First-principles data

DD-RSH-CAM run on ordered GaSb0.25As0.75 (P-43m, #215), antisite Sb on the Ga sublattice (Sb_Ga) (remark: further charges may be stable) finished: (2+/+) level relative to the valence band maximum = 0.58 eV, (2+/+) level's depth below the conduction band minimum = 0.33 eV, (+/0) level relative to the valence band maximum = 0.80 eV, donor ionization energy (+/0) = 0.11 eV
r²SCAN run on ZnCa3O4(111) slab (P4/mmm, #123), top layer CaO, then CaO and ZnO, from the bulk band edges finished: E_vac − E_VBM = 4.1 eV